Computed values

the reaction of 4 Ti(CH3)Cl3 with one Al(CH3)3, both gaseous, to give solid TiAl plus 3 TiCl4 and 7 CH3 in the gas phase was studied in CCSD(T) with measured sublimation enthalpies and rev-vdW-DF2's formation energy of the solid, where its reaction enthalpy at 298 K equals 11.06 eV.

Within LAK with a full core hole on r²SCAN geometries, an O atom (neighbours Zn at 1.89 Å (which has 3 O), Ga at 1.91 Å (5 O), Ga at 1.94 Å (6 O)) in amorphous gallium-zinc oxide (5:1 Ga:Zn) (pristine structure from quench run 6, 1 eV line broadening, absolute energy scale set by the measured peak of ZnO) (remark: such values missed their lab check; a learned potential made the glass) is found to have an E_onset (O K-edge, σ = 0.25 Mb) of 532.02 eV, a centroid energy of the O K-edge absorption spectrum between 528 and 548 eV of 538.83 eV, a location of the 1st of 4 maxima in the O K-edge absorption cross-section of 534.0 eV, an O K-edge photoabsorption peak location (no. 2 of 4) of 537.0 eV, an E_peak (O K-edge absorption, peak 3 of 4) of 541.4 eV and an E_peak (O K-edge XAS, peak 4 of 4) of 546.8 eV.

the homogeneous gas-phase protolytic reaction between BBr(NH2)2 and NH3 producing B(NH2)3 and HBr was studied in transition-state theory with Eckart tunneling on ωB97M-V//ωB97X-D3(BJ) (remark: this method missed its lab check on rates), where its high-pressure-limit log₁₀(reaction efficiency per collision) at 100 °C equals -7.1, its high-pressure-limit log₁₀(reaction efficiency per collision) at 200 °C equals -6.5, its high-pressure-limit log₁₀(reaction efficiency per collision) at 300 °C equals -6.2 and its high-pressure-limit log₁₀(reaction efficiency per collision) at 400 °C equals -5.9.

The band of the bend of OH bonded to Si (the highest in wavenumber of 3 such; one mode per cell) at the reacting site after the step O-H* + RuCpEt(CO)2 → O-Ru(C5H5)(CO)2* + C2H6 on hydroxylated (101) face of α-cristobalite SiO2 with 4.9 OH nm⁻² present as single silanols (A_cell = 1.6 nm²) was studied in rev-vdW-DF2 (remark: such values missed their lab check in r2SCAN+rVV10; the product may have lower forms), where its harmonic frequency equals 1085 cm^-1.

The reaction SiH2Cl2(g) → SiH2Cl* + Cl* (dissociative adsorption; SiH2Cl goes to the Ge atom and Cl to the Ga atom) at the two atoms of one dimer (bare Ge and bare Ga) on hydrogen-passivated (2×1) reconstruction of the germanium (001) surface, outside the reaction site (lateral cell area of 2.56 nm²) was studied in HSE06-D3(BJ)//r²SCAN+rVV10 with a ωB97M-V cluster correction (remark: not checked against measurements), where its adsorption energy before reaction, E(adsorbed) − E(separated) equals -0.66 eV.

Ir in solid solution in TaN (tantalum nitride) (P-62m, no. 189) (Δμi ≤ 0 and vacancy E_f ≥ 0 as the only bounds on the rich limits, no limits from other compounds) was studied in DFT-r2SCAN (remark: this method missed its lab check; may not be converged with the cell's size; this route is in doubt), where its activation energy for Ta-vacancy-mediated diffusion at equilibrium under Ta-rich conditions, referenced to the most stable site equals 6.22 eV and its N-rich equilibrium activation enthalpy of diffusion via V_Ta, with its most stable site as the zero of energy equals 3.52 eV.

An O atom (bonded to C and Ru; O-C 1.27 Å, O-Ru 2.05 Å) of intact adsorbed Ru(acac)3 on pristine Ru(0001) (adsorption density 0.63 nm⁻²) was studied in RPBE ΔSCF on r²SCAN+rVV10 geometries (remark: its lab check passed, but had no case like this; partly dissociated, with a bond stretched by over 18%; a charge-transfer final state, so the main line may lie higher), where its O 1s core-level binding energy relative to EF (calibrated against one experimental peak) equals 531.33 eV.

The reaction As-As + H2 → As-H + H-As of one molecule with one As-As bond in amorphous As2Se3 (at one 2.54 Å bond picked for a low product, with the attacked As bonded to 2 Se and 1 As, and the leaving As to 2 Se and 1 As at angles of 84° and 114° to the bond, with the molecule beside it, before it reacts) was studied in r²SCAN+rVV10 (remark: a learned potential made the glass), where its Bader charge on the attacked As atom equals 0.32 e, its q_Bader(leaving As) equals 0.35 e, its AIM charge on the attacking hydrogen atom from the reactant molecule equals -0.01 e and its atoms-in-molecules (AIM) net charge of the transferred hydrogen equals -0.02 e.

Within LDA on PBEsol geometries, Ti72C18N10 (amorphous) (liquid-quenched) (remark: a learned potential made the glass) is found to have a density of states at the Fermi energy N(EF) of 0.92 states/(eV atom).

an excess Rh atom in non-crystalline Ta3N5 (averaged over the lowest-energy site in each cell) was studied in PBEsol on r²SCAN geometries (remark: not checked against measurements; a learned potential made the glass; charge or spin leaves the guest in some cells; a charge between them is left out, as it didn't stay on the guest), where its E(1−/1+) - E_VBM equals 1.09 eV.

The band of the Si-N stretch of NH2 bonded to Si (mixed with the motion of the slab's own bonds; the higher in wavenumber of 2 such; 2 modes per cell) at the reacting site after the step N-HfCl(NH2)2* + NH3 → N-Hf(NH2)3* + HCl (earlier: HfCl4 binds at N-H and loses Cl as HCl, then NH3 replaces the grafted group's Cl with NH2, releasing HCl (twice)) on β-Si3N4(0001) with 6.0 NH2 and 6.0 NH per nm² (1.5 nm² cell) was studied in rev-vdW-DF2 (remark: such values missed their lab check in r2SCAN+rVV10; the product may have lower forms; less sure, as it couples to atoms that were held), where its intensity-weighted band center in the harmonic approximation equals 832 cm^-1.

Within DFT-r2SCAN, an O atom (bonded to 1 Ga and 2 Zn; 3.06 Å from the defect) at an O vacancy holding one H (charge +1; as H on metal; the missing O was bonded to 1 Ga and 3 Zn; nearest metals Zn at 1.8 Å, Zn at 1.8 Å, Zn at 2.2 Å, Ga at 2.7 Å and Zn at 3.3 Å) in amorphous In-Ga-Zn oxide (In:Ga:Zn = 1:1:2) (remark: such values missed their lab check; a learned potential made the glass) is found to have a ¹⁷O quadrupolar coupling constant C_Q of 4.58 MHz and an electric field gradient asymmetry parameter of 0.33.

Within DFT-r2SCAN, diffusion of the Ca_B-V_B complex in BN (boron nitride) (F-43m, no. 216) (path: the lowest for long-range travel, charge -4) (remark: not checked against measurements) is found to have a migration energy of 4.03 eV, a volume of migration, defined as +∂Em/∂p of 0.3 Å³, a strain derivative of the migration barrier for biaxial strain in the (001) plane (tensile positive), minimum over orientations of -135 meV/%, a highest slope of migration energy vs. tensile biaxial strain in the (001) plane among hop orientations of 208 meV/%, a minimum strain derivative of the migration barrier over orientations, uniaxial stress along [110] (tensile strain positive) of -235 meV/% and an upper limit over orientations of the slope of hopping barrier versus tensile strain, uniaxial loading along [110] of 210 meV/%.

Within optB88-vdW//rev-vdW-DF2, the elementary step NH3* → NH2* + H* on D0₂₃-type ZrAl3(110) with Al termination (remark: not checked against measurements) is found to have an energy change of the surface reaction, each species adsorbed on its own of -0.92 eV.

the reaction Rh(EtCp)(chd)* → Rh(cyclo[C(CHCH3)CHCHCHCH])(chd)* + H* on Rh(211) precovered with 11.2 H per nm² (1.78 nm² cell, chd: 1,3-cyclohexadiene) was studied in rev-vdW-DF2 (remark: this method missed its lab check on clean surfaces' barriers; it binds differently on the clean surface), where its ETS(covered) − ETS(clean), both relative to the gas phase equals 0.57 eV.

Within r²SCAN+rVV10, one CO2 molecule in amorphous Si30B8O72 (borosilicate glass, 4 B : 15 Si) (at rest in the lowest-energy site of one cell, centered 2.8 Å from the nearest atom of the pristine glass, shortest contact C–O 2.84 Å) (remark: the glass is a bond-switching model) is found to have an ω_harm of the guest (highest mode, fixed host) of 2400 cm^-1, a harmonic wavenumber ν̃ of the 2nd highest guest mode in a rigid glass matrix of 1350 cm^-1, a 3rd highest harmonic frequency from the guest-only partial Hessian of 640 cm^-1, a 4th highest harmonic normal-mode frequency of the gas species with the glass network fixed of 630 cm^-1, a 5th highest harmonic normal-mode frequency of the gas species with the glass network fixed of 130 cm^-1 and a 6th highest harmonic normal-mode frequency of the gas species with the glass network fixed of 130 cm^-1.

the loss of one F atom from adsorbed MoOF4 to the Mo(110) surface, leaving MoOF3* and F*, at a boron precoverage of 23.2 atoms per nm² (lateral cell area: 1.12 nm²) was studied in optB88-vdW//rev-vdW-DF2 (remark: the same calculation in rev-vdW-DF2 missed its lab check on clean surfaces' barriers; DFT didn't follow the whole path), where its Ea from the adsorbed reactant equals 0.15 eV and its transition-state energy relative to the gas-phase reactant equals -0.55 eV.

The S_O–Cu_Zn pair in wurtzite zinc oxide (charge 0, spin 1/2, about Cs symmetry, nucleus: O with 3 Zn at 1.94 Å and 1 Cu at 2.12 Å, 2.12 Å from the atom with the most spin) was studied in DD-PBE0 on HSE06 geometries, where its ¹⁷O quadrupole coupling constant equals 1.89 MHz and its integrated spin magnetization in the atom's Voronoi volume equals 0.004 electrons.

Within DFT-r2SCAN, the Sb_Ge–Ga_Ge pair in diamond-cubic germanium (Fd-3m, no. 227) (at the measured lattice, charge 0, atom: Ga with 3 Ge at 2.41 Å and 1 Sb at 2.61 Å, part of the defect) is found to have a ground-state Bader charge of Ga of 0.33 e.

Within DD-PBE0 on HSE06 geometries, the Ti_Al–S_N pair in wurtzite aluminum nitride (charge 0, spin 1, about C3v symmetry, nucleus: S with 3 Al at 2.20 Å and 1 Ti at 2.35 Å, part of the defect, 2.35 Å from the atom with the most spin) (remark: the isotropic part lacks core polarization) is found to have an isotropic component of the sulfur-33 hyperfine interaction of -9.68 MHz and an anisotropic ³³S hyperfine parameter b (A∥ = a + 2b) of -0.30 MHz.

The point defect Ag_Sb in stibnite antimony trisulfide (at the 4c position, 6 × S at ⟨d⟩ = 2.84 Å) was studied in DFT-HSE06, where its distance between Ag and its nearest neighbor S in the -2 charge state equals 2.57 Å, its off-center displacement of Ag (charge state -2) equals 0.63 Å, its distance between Ag and its nearest neighbor S in the -4 charge state equals 2.46 Å and its off-center displacement of Ag (charge state -4) equals 1.15 Å.

The V_O–Ti_Hf pair in HfO2 (hafnium oxide) (Pca2_1, no. 29) (charge -1, spin 1/2, on the O site with 4 Hf at a mean 2.18 Å, about C1 symmetry, nucleus: O with 3 Hf at 2.09 to 2.25 Å and 1 Ti at 2.13 Å, 2.13 Å from the atom with the most spin) was studied in PBEsol on HSE06 geometries (remark: the electron may be partly the host's own), where its ¹⁷O A_iso equals 1.90 MHz, its ¹⁷O dipolar hyperfine coupling T (A∥ = a_iso + 2T) equals -2.42 MHz, its ¹⁷O quadrupole coupling constant equals -1.14 MHz and its integrated spin magnetization in the atom's Voronoi volume equals 0.028 electrons.

Within ωB97X-D3(BJ), the reactant complex of the gas-phase protolysis BBr3 + PH3 → BBr2PH2 + HBr (singlet) is found to have a boron–bromine distance for the bond that the reaction cleaves of 1.98 Å, a Mayer bond index of the B-Br bond that the reaction cleaves of 1.17, a hydrogen–phosphorus distance for the bond that the reaction cleaves of 1.40 Å, a Mayer bond index of the H-P bond that the reaction cleaves of 0.94, a B–P distance (bond formed in the reaction) of 1.94 Å and a Mayer bond index of the B-P bond that the reaction creates of 0.88.

Within r²SCAN+rVV10, the reaction H(g) + H* → H2(g) (abstraction by a radical) at a surface Si atom on H-terminated 2×1 surface of 3C-SiC(001) (lateral cell area of 1.52 nm²) is found to have a zero-point energy correction to the reaction energy from the separated reactants to the separated products of 0.04 eV.